| crystal | space group | case | method | remark | result |
|---|---|---|---|---|---|
| orthorhombic TiPt2(010) slab | Immm | film thickness 7.5 Å | MEAM (force field) | - | specific surface energy 2.99 J/m^2 |
| 1T-tantalum(IV) sulfide | - | Hf_{Ta} center, site fraction 1/9 | r²SCAN+D3(BJ) | - | ΔE_sub -1.56 eV |
| KZnP | - | (11-20) film, about 10 Å thick (on the ordered crystal's own axes), with Rb for the outermost K | HISS | - | ionization energy 3.96 eV |
| rhombohedral MgMnIn4Se8 | R3m | P_{Se} center (next to 4 In), site fraction 1/16 | BEEF-vdW | not the ground state | density of states within about 0.4 eV of the Fermi energy 0.172 states/eV per atom; spin polarization near the Fermi level 82.65 %; total spin moment m_s of the cell 8.956 μ_B; largest on-site spin moment 4.131 μ_B |
| cubic zinc peroxide(110) slab | - | film thickness 5.2 Å | HSE06 hybrid DFT | - | calculated smallest valence-to-conduction band gap at the same k-point 2.958 eV |
| rhombohedral Ru2Ir2CuAl3 | R-3m | - | PET-OMat-S (machine-learned potential) | - | V/N 13.5 Å³ per atom |
| trigonal GaAl3N3As(11-20) slab | P3m1 | film thickness 8.2 Å | rev-vdW-DF2 | - | ionization energy 4.38 eV |
| rhombohedral Ti7Co6(10-11) slab | R-3m | film thickness 4.2 Å | GGA-PBEsol | - | workfunction 3.95 eV |
| monoclinic Ga2BAs2Sb | Cm | - | r2SCAN meta-GGA | - | lattice parameter a 6.814 angstrom; length of lattice vector b 11.63 angstrom; c-axis lattice parameter 3.894 angstrom |
| chalcopyrite-ordered In0.5Ga0.5As | - | Ge_{Ga} center, dopant: Ge, 10% | r2SCAN meta-GGA | doubtful: the k-mesh, or the interpolation on it, may be too coarse | average distance from the dopant site to its 4 nearest neighbors 2.482 angstrom |
| Ba2AuP | R3m | (11-20) surface, 4.6 Å film | GGA-PBEsol | - | ionization energy 3.06 eV |
| tetragonal SrCa2Ga2 | I4/mmm | - | GGA-PBEsol | - | V/N 30.0 Å³ per atom |